Computed values

1. a-In-Zn-O (cation ratio In:Zn = 1:5), Zn atom (bonded to 4 O; 3.37 Å from the defect) at an O vacancy with one H 2.7 Å away (charge -1; as H on metal; the missing O was bonded to 4 Zn; the metals nearest to the vacant site are Zn at 1.6 Å, Zn at 1.7 Å, Zn at 1.7 Å, Zn at 2.8 Å and Zn at 3.1 Å): HSE06 on r2SCAN geometries (remark: such values missed their lab check; a learned potential made the glass; metals trap two of the electrons, and in HSE06 such forms are almost never as stable as charge +1) zinc-67 quadrupolar coupling C_Q -18.4 MHz
2. aqueous [As(C2H4NO2)2(OH)] complex, seesaw, singlet, ligand bound by 2 amine N and 1 carboxyl O; ligand, in any protonation state: glycinate: B3LYP-D4/C-PCM with no outer waters length of the bond between As and the carboxyl O of the ligand 1.910 Å, shortest amine N–As bond 2.208 Å, longest As–N_amine bond length 2.233 Å, length of the As–O(H) bond 1.771 Å
3. a-In-Ga-O (cation ratio In:Ga = 1:2), Ga atom (bonded to 5 O at 1.87 to 2.05 Å), quenched, defect-free, sample ID 7: DFT (r2SCAN) (remark: such values missed their lab check; a learned potential made the glass) ⁷¹Ga quadrupole coupling constant (C_Q) -7.2 MHz, quadrupolar asymmetry 0.55
4. c-Si, chromium at an interstitial site adjacent to zinc on a lattice site (Cr_i–Zn_Si), charge +1, spin 3/2, about C3v symmetry, nucleus: Si with 4 Si at 2.35 to 2.36 Å, 4.7 Å from the atom with the most spin, mean of 3 alike: hybrid DFT (HSE06) (remark: may be spin-contaminated) ∫(ρ↑ − ρ↓) dV over the atom's Voronoi cell 0.002 electrons, atomic s spin population ρs (PAW sphere) 0.001 electrons
5. inward-diffusion transition state of F at the Si-terminated tetragonal MoSi2(112) surface, 9.7 F nm⁻² adsorbed layer with 8 atoms per cell, most weakly bound atom, between its lowest-energy site at depth 0 to 2.15 Å and that at depth 2.15 to 4.3 Å, other atoms of the layer left on the surface: rev-vdW-DF2 (remark: a whole plane shifted sideways, so it may depend on the slab's size) lower of the two F vibrational frequencies perpendicular to the path (host atoms fixed) 355 cm^-1, upper transverse-mode frequency of fluorine in the rigid-lattice approximation 505 cm^-1
6. OH-terminated α-cristobalite SiO2(101) with 4.9 single Si-OH groups per nm², band of the torsion of OH bonded to Hf (one mode per cell) at the reacting site before the step Hf-O-H* + InMe3 → Hf-O-InMe2* + CH4 (earlier: HfCl4 binds at O-H and loses Cl as HCl, then H2O replaces the grafted group's Cl with OH, releasing HCl (three times)), A_cell = 1.6 nm²: r2SCAN+rVV10 (remark: less sure, as it couples to atoms that were held) assigned motion's contribution to the vibrational band 76 %
7. 4H-SiC, fluorine at an interstitial site adjacent to antisite carbon on the silicon sublattice (F_i–C_Si), at the h site of Si, total magnetic moment 1 μ_B for q = 0 and 0 μ_B for q = -1, metastable configuration for q = -1: DFT (r2SCAN) (remark: one charge is never the lowest (negative U); the pair isn't bound at some charges; such values missed their lab check) energy released on relaxing charge state 0 from the equilibrium geometry of charge state -1 to its own 0.93 eV, Huang–Rhys factor in charge state 0, starting from the geometry of charge state -1 23, ħω_eff, charge state q = 0, along the 0/-1 configuration coordinate 38 meV, energy released on relaxing charge state -1 from the equilibrium geometry of charge state 0 to its own 0.46 eV, Huang–Rhys factor in charge state -1, starting from the geometry of charge state 0 12, ħω_eff, charge state q = -1, along the 0/-1 configuration coordinate 32 meV
8. MoC (P-6m2, #187), silicon-on-molybdenum substitution (SiMo): optB86b-vdW on r2SCAN geometries (remark: not checked against measurements) heat of solution of silicon (references: bulk Si and bulk Mo) 4.01 eV
9. bare Mo(110), band of the antisymmetric Mo-O stretch of O bonded to three Mo (the lower in wavenumber of 2 such; one mode per cell) at the reacting site after the step OMe* → O* + CH3* (earlier: OMe is adsorbed alone), 1.1 nm² cell: DFT (PBEsol) (remark: not checked against measurements; the product may have lower forms) integrated IR absorption intensity per cell, polarised along the surface normal 0.1 km/mol
10. Ta5N6 (P63/mcm, #193), antimony-on-tantalum substitution (SbTa), most stable of the symmetry-inequivalent sites: RPBE on r2SCAN geometries (remark: not checked against measurements) heat of solution of antimony (references: bulk Sb and bulk Ta) 5.50 eV
11. In–As bond scission in In(OH)2(H2O)-AsH2, a molecular model of InAs, via acidic hydrolysis with H3O⁺ in water, hydrolysis, 1 extra explicit water, 1 M etchant: PBE0-D3(BJ)/SMD//B3LYP-D4 (remark: this method missed its lab check; the change with temperature is unreliable; the metal has fewer neighbors than in many solids, so may react far more easily than its film; the metal may hold too few waters; with so few waters the barrier may be far off; ωB97M-V's barriers on metals are below measured ones) lg(k/s⁻¹) per bond from Eyring theory at 80 °C and c(etchant) = 1 mol/L -1.3, lg(k/s⁻¹) per bond from Eyring theory at 160 °C and c(etchant) = 1 mol/L 0.7
12. CaMgSi2O6 glass, one triplet O2 molecule, lowest-energy site in one cell, centered 2.45 Å from the nearest atom of the pristine glass, shortest O–O contact 2.63 Å: r2SCAN+rVV10 (remark: not checked against measurements; a learned potential made the glass; the search can miss sites where the gas takes an electron or reacts) E_sol (vs. free gas, < 0 if bound) -0.08 eV, zero-point correction to the dissolution energy 0.04 eV
13. the fourth intermediate in the aqueous cleavage of the B-N bond of B(NH2)2-NHB(NH2)2 (a cluster model of boron nitride) by water (helped by H3PO4), 3 further explicit waters, etchant at 1 mol/L, associative path; at this point: adduct: B3LYP-D4/C-PCM B–N_LG distance (LG: leaving group) 1.601 Å, length of the new B-O bond 1.439 Å, ∠(new ligand–central atom–leaving group) 111 degrees
14. gaseous MoCl5(py), name: pentachloro(pyridine)molybdenum: ωB97X-D3(BJ) minimum Mo–Cl distance between central atom and ligand 2.236 Å, maximum centre-to-ligand Mo–Cl distance 2.309 Å, d(Mo–N) 2.289 Å, smallest chlorine–molybdenum–chlorine angle 90 degrees, largest chlorine–molybdenum–chlorine bond angle 179 degrees, minimum bond angle θ(Cl–Mo–N) 80 degrees
15. Fe2 cluster adsorbed on clean GaAs(110), most stable horizontal arrangement: r2SCAN+rVV10 (remark: an atom lies within the surface; the flat form isn't level) minimum Fe–Fe distance within the cluster 2.38 Å, distance to the nearest surface As atom 2.33 Å, Q_Bader of the cluster 0.61 e, cluster-projected net spin moment, Hirshfeld scheme 4.9 μB, cluster–support adhesion energy, E_adh (gas-phase cluster fixed in the adsorbed geometry as reference, positive for binding) 4.24 eV
16. a 3-atom Re cluster on bare WC(0001), ending in W, lowest form found, unreacted with the surface: RPBE (remark: the same calculation in r2SCAN+rVV10 missed its lab check) per-atom dissociation energy of the supported cluster into isolated adatoms 0.09 eV, energy to remove one atom from the cluster as an isolated adatom 0.42 eV, formation energy per atom with respect to bulk metal 1.34 eV, per-atom atomisation energy of the adsorbed cluster into gas-phase atoms, leaving the clean slab 5.71 eV